Calculated properties

Compound	Space group	System	Functional	Remark	Result
BaLaAgS3	Cmcm	-	r2SCAN+SOC	-	cell volume per atom 26.4 Å^3/atom
Sc4O	Pm-3m	-	hybrid DFT (HSE06)	-	cell volume per atom 19.0 Å^3/atom
LiSrZnF6	P312	+0.75% biaxial strain in the (0001) plane	hybrid DFT (HSE06)	without LO-TO splitting	top zone-centre optical mode 446 1/cm
BeMgSe2	I-42d	-	DFT-PBEsol	-	formation energy per atom -0.97 eV per atom